Computed values

A (11-20) slab of ordered In0.5Ga0.5P [P3m1, trigonal] (slab thickness = 6.0 Å) was studied in DFT (PBEsol), where its ionization potential (IP) equals 5.55 eV.
Within DFT (PBEsol), a (11-20) slab of ordered Cd0.5Hg0.5Te [P3m1, trigonal] (slab thickness = 9.2 Å) is found to have an ionization potential (IP) of 5.22 eV.
A sheet of ordered Hf0.75Ti0.25S2 [P-3m1, trigonal] (N = 2 layers) was studied in HSE06 hybrid DFT, where its ionization potential (IP) equals 6.72 eV.
Within rSCAN, a (100) slab of β-GaAlO3 (slab thickness = 11.7 Å) is found to have an ionization potential (IP) of 7.25 eV.
Within HSE06@PBE, a (10-10) slab of ordered Si0.5Sn0.5 [P6_3mc, hexagonal] (11.1 Å thick hydrogen-passivated film) is found to have an ionization potential (IP) of 4.80 eV.
Within DFT (PBEsol), a (11-20) slab of MgGeN2 [P3m1, trigonal] (slab thickness = 12.8 Å) is found to have an ionization potential (IP) of 4.71 eV.
Within HSE06@PBE, a sheet of γ-InSe [R3m, rhombohedral] (N = 2 layers) is found to have an ionization potential (IP) of 6.02 eV.
The (11-20) surface of CdHgS2 [P3m1] (8.4 Å film) was studied in PBE+D3(BJ), where its ionization potential (IP) equals 6.02 eV.
A sheet of 1T-PtSSe (N = 2 layers) was studied in PBE+D3(BJ) (remark: doubtful), where its ionization potential (IP) equals 4.62 eV.
A (110) film of InSb (about 14 Å thick) was studied in PBEsol+D3(BJ), where its ionization potential (IP) equals 4.44 eV.
A sheet of BN [P-6m2, hexagonal] (N = 2 layers) was studied in r²SCAN+rVV10 (remark: doubtful), where its ionization potential (IP) equals 6.09 eV.
Within DFT (PBEsol), a (110) slab of antifluorite K2PtCl6 (slab thickness = 6.9 Å) is found to have an ionization potential (IP) of 6.93 eV.
A sheet of SnGeS4 [P2/m] (3 layers) was studied in PBE0@PBE, where its ionization potential (IP) equals 7.38 eV.
A (11-20) slab of Cd2ZnSTe2 [P3m1, trigonal] (slab thickness = 4.3 Å) was studied in DFT (PBEsol), where its ionization potential (IP) equals 5.54 eV.
Within DFT (PBE), a (100) slab of SrCu2O3 [Pmmn, orthorhombic] (slab thickness = 4.0 Å) is found to have an ionization potential (IP) of 4.49 eV.
The (100) surface of Mg4ZnO5 [C2/m] (12.9 Å film) was studied in DFT (PBEsol), where its ionization potential (IP) equals 4.30 eV.
A (10-10) slab of TiSiC2 [P6_3mc, hexagonal] (slab thickness = 5.5 Å) was studied in DFT (PBE), where its ionization potential (IP) equals 3.34 eV.
A (110) slab of stishovite (SiO2) [P4_2/mnm, tetragonal] (slab thickness = 8.9 Å) was studied in PBE+D3, where its ionization potential (IP) equals 7.72 eV. Measurements on SiO2 (amorphous) find an ionisation energy of 9.4 eV.
A (11-20) slab of Ge5Si [P3m1, trigonal] (6.0 Å thick hydrogen-passivated film) was studied in DFT (PBE), where its ionization potential (IP) equals 4.67 eV.
Within DFT (PBEsol), a (100) slab of PbSbS2Br [C2/m, monoclinic] (slab thickness = 6.8 Å) is found to have an ionization potential (IP) of 5.08 eV.
A sheet of BiSbTe3 [R3m, rhombohedral] (1 monolayer) was studied in HSE06@PBE (remark: doubtful), where its ionization potential (IP) equals 5.22 eV.
Within DFT (PBE), a (110) slab of ordered PbS0.25Se0.75 [P4/mmm, tetragonal] (slab thickness = 9.1 Å) is found to have an ionization potential (IP) of 4.33 eV.
Within optB86b-vdW, a sheet of BiSbSe2Te [R3m, rhombohedral] (1 monolayer) is found to have an ionization potential (IP) of 5.73 eV.
A sheet of SnF4 [I4/mmm, tetragonal] (N = 2 layers) was studied in rev-vdW-DF2, where its ionization potential (IP) equals 10.89 eV.